crystal & space group & system & theory & remark & result \\
\hline
a-Si$_{3}$N$_{4}$ slab terminated by NH$_{2}$ (4.3 nm⁻²) and NH (4.3 nm⁻²) & - & bis(dimethylamino)dimethylsilane adsorbed, lateral cell area: 1.16 nm² & HSE06-D3(BJ)//r2SCAN+rVV10 & not checked against measurements; one patch of a glass that a learned potential made; the slab has a lower form & molecular ΔE$_{ads}$ (negative for binding) -0.81 eV \\
H$_{2}$* + O* → OH* + H* on tetragonal WSi$_{2}$ (112), Si-terminated surface & - & - & rev-vdW-DF2 & not checked against measurements; the surface itself rearranges & energy change of the surface reaction, each species adsorbed on its own -0.95 eV \\
gas-phase dissociation SiH2(OMe2) → SiH(OMe2) + H & - & - & PBE0-D3(BJ)//ωB97X-D3(BJ) & not checked against measurements & bond dissociation energy (BDE) at 0 K 3.15 eV \\
tetragonal ZrO$_{2}$:Sc,Ta (P42/nmc, 3.12% Sc and 3.12% Ta relative to all cations) & - & fully relaxed Zr$_{30}$ScTaO$_{64}$ supercell, one special quasi-random structure & r2SCAN & the same calculation in r2SCAN+rVV10 missed its lab check & energy relative to the polar orthorhombic Pca2_1 phase 32.4 meV per formula unit \\
amorphous In-Ga-Zn-O (In:Ga:Zn = 2:3:1) & - & In atom (neighbours O at 2.03, 2.07, 2.09, 2.21 and 2.28 Å; nearest metal Zn at 2.93 Å; 2.31 Å from the defect) at an O vacancy (charge +1; the missing O was bonded to 1 In and 2 Ga; nearest metals Ga at 1.8 Å, Ga at 2.0 Å, In at 2.3 Å, Ga at 3.4 Å and Zn at 3.6 Å) & HSE06 on r2SCAN geometries & not checked against measurements; a learned potential made the glass; this method's Ga and In couplings were 30 to 70% too small in two measured radicals; the isotropic part lacks core polarization; this form is never the stable one in HSE06 & ¹¹⁵In isotropic hyperfine coupling constant 146 MHz; principal value of A(¹¹⁵In) with the smallest magnitude 139 MHz; intermediate-magnitude principal value of the ¹¹⁵In hyperfine tensor 139 MHz; largest-magnitude eigenvalue of the In-115 hyperfine matrix 159 MHz \\
free-standing HfO$_{2}$ slab (parent phase: monoclinic P21/c, orientation: (-101), cation layers: 8) & - & H$_{2}$O uptake: 3 per 35 Å² per face & r2SCAN+rVV10 & not checked against measurements; sensitive to the arrangement of H & mean M–(μ_3-O) bond distance on the face with the lower vacuum energy level 2.08 Å; average net charge from Bader partitioning for oxygen bonded to 3 cations at the surface with the lower vacuum energy level -1.29 e; average bond length d of OH with 1 cation neighbor on the lower-vacuum-level side 2.09 Å; average partial charge (Bader) on OH attached to 1 cation on the face where the vacuum level is lower -0.68 e; average bond length d of OH with 2 cation neighbors on the lower-vacuum-level side 2.12 Å; average partial charge (Bader) on OH attached to 2 cations on the face where the vacuum level is lower -0.67 e \\
vacancy of Te beside a vacancy of Te across the layer in free-standing monolayer 2H-MoTe2 & - & - & r2SCAN+rVV10 & not checked against measurements & ΔE$_{f}$ (q = 0, solid Te reference) 4.29 eV; formation energy in charge state 0 with the chemical potentials at the Mo-rich limit 3.62 eV; formation energy in charge state 0 with the chemical potentials at the Te-rich limit 4.29 eV \\
tricarbonyl(1,3-cyclohexadiene)ruthenium adsorbed on α-cristobalite SiO2(101) with 2.4 OSiMe3 and 2.4 OH per nm² & - & coverage 0.61 per nm², intact & ωB97M-V//r2SCAN+rVV10 & not checked against measurements; distant slab atoms move, so it may depend on the cell's size; one of several forms of this termination & binding energy to the surface (negative if bound) -0.62 eV \\
amorphous InZnO_x (In/Zn = 1/3) & - & Zn atom (bonded to 4 O; 3.08 Å from the defect) at an O vacancy holding two H (charge +2; as one H on metal and a hydroxyl; the missing O was bonded to 3 In and 1 Zn; nearest metals Zn at 2.1 Å, In at 2.1 Å, In at 2.2 Å, In at 2.7 Å and Zn at 2.8 Å) & r2SCAN & not checked against measurements; a learned potential made the glass; without the cell's charged background, about 0.2 eV higher per unit of positive charge; with the core hole its sign may differ & initial-state chemical shift of the Zn 1s binding energy from its mean in the defect-free film 0.08 eV; initial-state chemical shift of the Zn 1s XPS binding energy from the same atom's defect-free value 0.06 eV \\
CHNH_ad → HCN_ad + H_ad on δ-Ni$_{2}$Si (100) (Ni-terminated, axes b < a < c) & - & - & r2SCAN+rVV10//rev-vdW-DF2 & the same calculation in rev-vdW-DF2 missed its lab check & activation barrier relative to the adsorbed reactant 1.44 eV \\
orthorhombic In$_{2}$RhBa & Cmcm, No. 63 & r²SCAN meta-GGA geometry, axes labelled b, c, a from longest to shortest & r2SCAN + Boltzmann transport with a constant mean free path & this method missed its lab check; the bands' parts of the mean Hall coefficient nearly cancel, so unequal scattering could change even its sign & apparent carrier concentration from the magnitude of the mean Hall coefficient at 295 K 12.8 ×10²² cm⁻³; μ$_{Hall}$/ℓ (T = 295 K, MFP ℓ in nm) 0.240 cm²/Vs \\
hexagonal Ti$_{5}$Si$_{3}$ & P6$_{3}$/mcm, No. 193 & randomly placed Si vacancies, concentration 17% on the silicon sublattice, 6.2 per 100 sites overall, frozen ions, orientationally averaged & LDA + Kubo-Greenwood on PBEsol geometries & not checked against measurements; may be somewhat high, as the method gives the perfect crystal a resistivity too; the host has few or slow carriers, so it may be off severalfold; run without spin, though such a defect may be magnetic & residual (zero-temperature) resistivity 140 μΩ·cm; specific residual resistivity of the defects ρ$_{0}$/c 22 μΩ cm per % of sites \\
an extra Ru atom in amorphous Si2N2O & - & charge +2, Fermi level at mid-gap, mean over cells' lowest sites & DD-PBE0 on r2SCAN geometries & not checked against measurements; a learned potential made the glass; the guest binds to a flaw of the glass in some cells & incorporation energy relative to an isolated Ru atom -0.82 eV \\
amorphous Al$_{2}$O$_{3}$ with 7.2 OH/nm² & - & reaction O-H* + Mo(MeCp)(CO)2(NO) → O-Mo(CO)2(NO)* + MeCpH (Mo(MeCp)(CO)2(NO) = dicarbonyl(methylcyclopentadienyl)(nitrosyl)molybdenum) at a full inhibitor layer of aniline (bound by aniline + OH* → C6H6N* + H2O; 4.5 per nm²), lateral cell area 1.11 nm², under 10 Pa of gas & transition-state theory on optB88-vdW//r2SCAN+rVV10 & not checked against measurements; from a constrained structure, not a true saddle; one patch of a glass that a learned potential made; the slab has a lower form; with estimated vibrations & base-10 logarithm of the unimolecular rate constant from the adsorbed state in s⁻¹ at 250 °C -61.7 \\
reaction Cu(hfac)(cod)* + H* → Cu(cod)* + Hhfac* on Cu(111) & - & Hhfac: hexafluoroacetylacetone (enol), cod: 1,5-cyclooctadiene, hfac: hexafluoroacetylacetonate & r2SCAN+rVV10//rev-vdW-DF2 & this method puts whole depositions too far uphill & energy change of the surface reaction, each species adsorbed on its own 0.20 eV \\
Co at the Σ3 (111)[1-10] symmetric tilt grain boundary in bcc W & - & one solute atom per 0.70 nm² & RPBE & the same calculation in r2SCAN missed its lab check & segregation energy at the preferred site with respect to the substitutional position in bulk W (negative = exothermic) -1.65 eV \\